compound  symmetry  functional  result  observed
CsMnBr3  P63/mmc  r2SCAN+U+rVV10  elastic shear modulus 8.4 GPa; Young's modulus of elasticity 21.8 GPa; Poisson's ratio 0.31; density 4.45 g/cm3; inverse volume compressibility 18.6 GPa; universal anisotropic index 2.2  density 4.34 g/cm³ (CsNiCl3 type, X-ray density)
Na2HfSe3  C2/m, no. 12  r2SCAN with spin–orbit coupling  split-off energy Δso 0.47 eV; spin splitting ΔEVB 0.00 meV; linear-in-k valence-band spin-splitting parameter 0.00 eV Å; conduction band spin-splitting energy 0.00 meV; spin-splitting coefficient α for conduction electrons 0.00 eV Å  -